{"formula": "orthorhombic CaGe2HfMg", "sg": "Cmmm", "case": "biaxially strained by -2% in the (001) plane", "xc": "MACE-MPA-0 (machine-learned potential)", "cell volume per atom [A^3/atom]": 20.4}
{"formula": "CaHfH6", "sg": "R-3m", "xc": "PET-OMat-S (machine-learned potential)", "cell volume per atom [A^3/atom]": 7.7}